First-principles data

compound; space group; functional; net magnetization [Bohr magnetons per atom]
In1 Mn3 O8 Zn2; R-3m, rhombohedral; r2SCAN meta-GGA; 0.9